DFT results

At the vdW-DF2 level, a neutral N vacancy in Ti3AlN2 (P63/mmc) (48-atom cell) shows an average DOS within approximately ±0.4 eV of the Fermi level of 0.504 states/eV per atom.
At the DFT-r2SCAN level, NiTe$_{5}$ (P2/m, #10) shows an average DOS within approximately ±0.4 eV of the Fermi level of 0.435 states/eV per atom.